With DFT-PBEsol, we obtain for Al substituting for Ge in Ti₂Ge in I4/mcm (1 in 8) a substitutional energy of 1.3 eV.

Calculations on a neutral vacancy on the O sublattice (4-fold site) in K₄RuN₆O₁₂ in R3̄ (46-atom cell) with HSEsol yield a theoretical widest band gap in the vicinity of the Fermi level of 2.530 eV and a theoretical HOMO-LUMO gap of 2.530 eV.